DFT results

Task: estimate the r2SCAN result for SrNi2Zn (R3m).
Answer: R(450 nm) 56 %, R(550 nm) 49 %, R(633 nm) 49 % and R(650 nm) 50 %

Task: estimate the r2SCAN result for ScMgAgSn (Pmmm).
Answer: occupation n_5p per Sn atom 3.6 and occupied Sn 5p band center relative to the Fermi level -2.62 eV

Q: What does r²SCAN+rVV10 shifted to the HSE06 gap give for Na3SmSc2Te6 (C2/m) (remark: 4f levels left out)?
A: The calculated onset–gap separation (E_onset − E_gap) is 0.74 eV, the optical absorption edge at 10 μm⁻¹ (direct transitions only) is 2.40 eV, the α_direct at λ = 589 nm is 0.00 per μm and the photovoltaic efficiency limit of a 0.5 μm film from direct optical transitions is 10.4 %.

Q: What does r²SCAN+U give for Co2O3 (Pbcn)?
A: The bulk modulus B is 280 GPa.